Calculations on gaseous tBuSH (name: tert-butanethiol) with ωB97X-D3(BJ) yield a C–H bond length of 1.102 Å, a bond length d_C–C of 1.533 Å, a C–S bond length of 1.832 Å and a S–H bond length of 1.343 Å. Calculations on gaseous SiMe2(OSiMe3)2 (name: octamethyltrisiloxane) with ωB97X-D3(BJ) yield a C–H bond length of 1.102 Å, a Si–C bond length of 1.868 Å, a shortest Si–O bond length of 1.638 Å and a maximum Si–O bond length of 1.650 Å. With ωB97X-D3(BJ), we obtain for gaseous NtBu (name: tert-butylnitrene) a C–H bond length of 1.101 Å, a bond length d_C–C of 1.541 Å and a C–N bond length of 1.432 Å. With ωB97X-D3(BJ), we obtain for gaseous C6H6⁺ (doublet, cation of: benzene) a C–H bond length of 1.084 Å, a r_min(C–C bond) of 1.362 Å and a length of the longest carbon–carbon bond of 1.426 Å. With ωB97X-D3(BJ), we obtain for gaseous pyridine a C–H bond length of 1.085 Å, a bond length d_C–C of 1.389 Å and a C–N bond length of 1.332 Å. Calculations on gaseous Si2H5(NiPr2)⁺ (doublet, cation of: (diisopropylamino)disilane) with ωB97X-D3(BJ) yield a C–H bond length of 1.100 Å, a bond length d_C–C of 1.534 Å, a shortest C–N bond length of 1.462 Å, a maximum C–N bond length of 1.467 Å, a Si–N bond length of 1.816 Å and a shortest Si–H bond length of 1.475 Å. Calculations on gaseous tBuOH (name: tert-butanol) with ωB97X-D3(BJ) yield a C–H bond length of 1.101 Å, a r_min(C–C bond) of 1.526 Å, a length of the longest carbon–carbon bond of 1.532 Å, a C–O bond length of 1.437 Å and an O–H bond length of 0.964 Å. Calculations on gaseous HC3N (name: cyanoacetylene) with ωB97X-D3(BJ) yield a C–H bond length of 1.067 Å, a r_min(C–C bond) of 1.197 Å, a length of the longest carbon–carbon bond of 1.386 Å and a C–N bond length of 1.151 Å. Calculations on gaseous triazole (name: 1,2,4-triazole) with ωB97X-D3(BJ) yield a C–H bond length of 1.080 Å, a shortest C–N bond length of 1.315 Å, a maximum C–N bond length of 1.363 Å, a N–H bond length of 1.006 Å and a bond length d_N–N of 1.348 Å. Calculations on gaseous CH2Ph⁺ (singlet, cation of: benzyl radical) with ωB97X-D3(BJ) yield a C–H bond length of 1.094 Å, a r_min(C–C bond) of 1.369 Å and a length of the longest carbon–carbon bond of 1.444 Å. With r²SCAN, we obtain for a Si vacancy with added 4 H near the interface of nitrided SiO2 on 4H-SiC(11-20) (interface 1, 2.2 Å inside the 4H-SiC) (remark: one site in one model; this method missed its lab check) a relaxed C-H bond length, charge 0 of 1.082 Å, a harmonic C-H stretch wavenumber, charge state 0 of 3177 cm^-1, a C-H stretching-mode wavenumber including anharmonicity, charge state 0 of 3059 cm^-1, a harmonic C-D bond-stretching wavenumber, charge state q = 0 of 2332 cm^-1 and a C-D local vibrational mode (LVM) frequency with anharmonic correction, charge state 0 of 2269 cm^-1. With ωB97X-D3(BJ), we obtain for gaseous CF3OCH3 (name: methyl trifluoromethyl ether) a C–H bond length of 1.091 Å, a shortest C–O bond length of 1.339 Å, a maximum C–O bond length of 1.435 Å, a shortest C–F bond length of 1.329 Å and a maximum C–F bond length of 1.349 Å.